{"compound": "Ir(111) surface with a 1/4 ML (2×2) oxygen overlayer in fcc hollow sites", "system": "surface Ir atom (bonded to 9 Ir, and to Ta of the adsorbate; 1.2 Å below the adsorbate-free surface's top heavy atom) beside reacted TaCl5 (split into Cl4Ta (on Ir and O) and Cl (on Ir)), coverage 0.98 per nm²", "method": "r²SCAN on r²SCAN+rVV10 geometries", "remark": "other products may be lower", "Ir Bader charge (ground state) [e]": -0.29, "Bader atomic charge q(Ir) in the core-hole final state, hole charge counted [e]": -0.42}